DFT results

crystal  space group  theory  incompressibility [GPa]
Rb4CuCdSnSb  Pmma  DFT (r2SCAN)  15